[rev-vdW-DF2] W4SSe7 (Cm), sheet, 1 layer: formation energy from the elements = -0.53 eV atom⁻¹
[GGA-PBEsol] MgZr2O5 (Cmcm), (001) surface, 15.6 Å film: electron affinity (EA) = 1.53 eV
[GGA-PBE] D03 Fe3Co (Fm-3m): formation energy from the elements = -0.04 eV atom⁻¹
[GGA-PBEsol] GaInAsBi (P3m1): V/N = 30.5 Å³ per atom